* cleavage of the Si–N bond in the cluster model Si(OSiH3)2(NH2)–NHSiH3 of silicon oxynitride by HF with HCl in water, 3 additional explicit water molecules, 1 M preassociated etchant, associative pathway: r2SCAN-D4/SMD//B3LYP-D4 (remark: this method missed its lab check) ΔG(separated reactants → adduct IM3) at 25 °C -73.0 kJ/mol, Gibbs free energy of the fourth transition state (Si-N bond cleavage) relative to the separated reactants at 25 °C -42.6 kJ/mol, Gibbs free energy change from the separated reactants to the product complex at 25 °C -100.6 kJ/mol